Computed values

Task: estimate the DFT (LDA) result for HfZrS6 (space group Pm) (remark: doubtful: it includes the strain energy of another functional's geometry).
Answer: E_mix (ref. HfS3 and ZrS3, both P21/m) 0.324 meV per atom